DFT results

When BN(0001) [P6₃/mmc] on BaTiSi₃O₉(0001) [P-6c2] is calculated with r2SCAN+rVV10, the work of separation is 0.317 J m-2, the minimum distance across the interface d_min is 1.56 Å and the potential step due to the interface dipole is 0.212 eV.

When I41/a SrWO4(112) on C2/c LaNbO4(22-1), fit 2 is calculated with r2SCAN+rVV10, the work of separation is 1.89 J m-2, the minimum distance across the interface d_min is 2.49 Å and the potential step due to the interface dipole is -0.0389 eV.

We ran r2SCAN+rVV10 on BaMoO₃(111) [Pm-3m] on Ni₃B(010) [Pnma] and found that its work of separation is 3.10 J m-2, its minimum distance across the interface d_min is 1.89 Å and its interfacial contact potential is -0.507 eV.

We ran r2SCAN+rVV10 on ScPd₃(100) [Pm-3m] on KBr(100) [Fm-3m] (remark: this method failed a lab check: work of separation) and found that its work of separation is 0.592 J m-2.

When Cmcm Hf3AlN(001) on P63mc GaN(0001)B, fit 4 is calculated with r2SCAN+rVV10 (remark: this method failed a lab check: work of separation), the work of separation is 4.00 J m-2.

We ran r2SCAN+rVV10 on P63/mmc MoTe2(0001) on P21/c NdSe2(100) and found that its work of separation is 0.303 J m-2, its minimum distance across the interface d_min is 3.79 Å and its potential step due to the interface dipole is -0.0976 eV.

We ran r2SCAN+rVV10 on PbF₄(001) [I4/mmm] on CdS(110) [F-43m], fit 2 and found that its work of separation is 0.777 J m-2, its minimum distance across the interface d_min is 1.64 Å and its potential step due to the interface dipole is 2.51 eV.

We ran r2SCAN+rVV10 on Mo(110) [Im-3m] on MgF₂(100) [P4₂/mnm], fit 2 (remark: this method failed a lab check: work of separation) and found that its work of separation is 0.668 J m-2.